First-principles data

| compound | method | remark | segregation energy from its most stable site in bulk Al (negative if bound) [eV] |
|---|---|---|---|
| intergranular diffusion of Ni along the Σ5 (310)[001] symmetrical tilt boundary in fcc Al | r2SCAN meta-GGA | this method missed its lab check | -0.92 |